Hf2Cr3Si (R-3m) by r²SCAN -> Fermi-level DOS projected onto Hf 5d orbitals (per eV per Hf atom) 0.87, Fermi-level DOS projected onto Cr 3d orbitals (per eV per Cr atom) 0.83, Fermi-level DOS projected onto Si 3p orbitals (per eV per Si atom) 0.13
Y3IrPd2Sn3 (P-62m) by r²SCAN -> avg. Im ε_inter for λ from 800 to 2500 nm 14
BaPaTaO₆ (P-31c) by HSE06 -> calculated minimum direct energy gap 5.40 eV, calculated Eg^SOC 5.03 eV, calculated minimum direct band gap with spin-orbit coupling 5.06 eV
C16H26N2O7 (P1) by r²SCAN+rVV10 shifted to the HSE06 gap -> refractive index extrapolated to infinite wavelength 1.62, electronic dielectric constant 2.64, index of refraction at 589 nm 1.64, birefringence Δn at long wavelengths 0.122, double refraction for 589 nm light 0.134, Abbe number Vd 46
Zr₃NiAl₂C (Fd-3m) by r²SCAN -> real relative permittivity (n² − k²) at 633 nm -2.2, ε2 at 633 nm 20
VIBr₃ (Pmn2₁) by r²SCAN+U+rVV10 -> volume magnetization μ0M 0.066 T
Cr2Rh2N (R-3m) by r²SCAN -> normalized volume derivative of the magnetic moment, (V/M)(dM/dV) 1.96, bulk modulus (K) 211 GPa
Nb₂MoRu (P4/mmm) by r²SCAN -> ε2^inter(0.5 eV) 57, ε2^inter(0.75 eV) 44, ε2^inter(1 eV) 32, ε2^inter(1.25 eV) 33, ε2^inter(1.5 eV) 61, ε2^inter(2 eV) 40